DFT results

c-In2O3, gallium on the indium site adjacent to an indium-site vacancy, on In bonded to 6 O at 2.19 Å on average and In bonded to 6 O at 2.19 Å on average, magnetization 1 μB per cell at charge 0 and 0 μB per cell at charge -1 by DD-r²SCAN (remark: the host also self-traps holes; such barriers missed their lab check, and real ones can be far lower) => E_b (Marcus), hole capture, q = -1 0.22 eV
a-InZnO (In:Zn = 1:5), Zn atom (bonded to 5 O; 3.79 Å from the defect) at interstitial H (charge -1; as H on metal; nearest metals In at 1.8 Å, Zn at 1.8 Å, Zn at 2.8 Å, Zn at 2.9 Å and Zn at 3.0 Å) by r²SCAN (remark: such values missed their lab check; a learned potential made the glass; usually not the lowest form at this charge) => nuclear quadrupole coupling constant C_Q of ⁶⁷Zn 33.4 MHz, EFG asymmetry parameter η 0.36
monoclinic ZrO2 in P21/c, calcium on the zirconium site adjacent to tantalum on the zirconium site, charge -1, atom: Ta with 7 O at 1.86 to 2.26 Å, part of the defect by HSE06 ΔSCF on r²SCAN geometries (remark: such values missed their lab check, which had only other elements; the frozen core may make Ta's shifts 10 to 20% too large) => ΔE_B(Ta 4f) relative to Ta_Zr (q = +1) -0.49 eV
CH3CH2I(ads) → CH3CHI(ads) + H(ads) on Ru(0001) at a PF3 precoverage of 2.9 nm⁻², surface cell area 1.02 nm² by optB88-vdW//rev-vdW-DF2 (remark: not checked against measurements; an adsorbed state may be short-lived) => reaction energy relative to isolated adsorbed species, without coadsorbate interactions 1.62 eV